Computed values

MoSSe, 2D sheet
functional: PW91
remark: doubtful
E_vac − EF: 4.46 eV

GdCoPd12 in No. 226
functional: PBE+U
ΔHf: -0.11 eV per atom

LaIr3Ge2 in No. 191
functional: DFT (PBEsol)
remark: without LO-TO splitting
maximum zone-center phonon frequency (no LO-TO splitting): 272 cm-1

ordered MgTe0.25Se0.75 in No. 160
functional: DFT (PBE)
frequency of the lowest Γ-point optical mode (negative values denote imaginary frequencies): 34.45 cm-1